Computed values

IrSi (iridium monosilicide) (Pnma, no. 62), La dopant on an Ir site, Δμi ≤ 0 and vacancy E_f ≥ 0 as the only bounds on the rich limits, no limits from other compounds by optB86b-vdW on r2SCAN geometries (remark: not checked against measurements) -> dissolution energy of La from bulk La (Ir-rich) 2.52 eV, dissolution energy of La from bulk La (Si-rich) 1.23 eV